crystal  space group  system  functional  calculated energy band gap [eV]
TiW6 (11-20) surface  R-3  t_film = 11.8 Å  optB88-vdW  0.0